First-principles data

ScAgTe2 in R3m, No. 160, (11-20) slab, d_slab = 4.2 Å by r²SCAN -> IP 5.71 eV
Ba2CN2Br2 in C2/m, (010) surface, 4.6 Å film by GGA-PBEsol -> IP 5.06 eV